Computed values

Calculations on an O atom (bonded to 1 In, 1 Ga and 1 Zn; 2.80 Å from the defect) at interstitial H (charge -1; as H on metal; nearest metals Zn at 1.7 Å, In at 1.9 Å, Ga at 2.9 Å, In at 3.1 Å and Ga at 3.5 Å) in a-InGaZnO4 (cooling rate 270 K/ps) with r2SCAN meta-GGA (remark: such values missed their lab check; a learned potential made the glass; usually not the lowest form at this charge; includes a lasting rearrangement of the glass) yield a C_Q (e²qQ/h) of ¹⁷O of 3.69 MHz and an asymmetry parameter of the nuclear quadrupole interaction of 0.39.